We ran DD-PBE0 on the O-site F dopant in low-density a-InGaZnO₄ (5.24 g/cc) (first shell of the O site before the defect is introduced: Ga at 1.91 Å, Zn at 1.95 Å, In at 2.17 Å) (remark: a learned potential made the glass; not checked against measurements; one site in one model) and found that its Fermi level, counted upwards from the conduction band minimum, at which the ion takes two electrons and parts into a neutral O vacancy and a distant ion (charge +1) is -0.24 eV.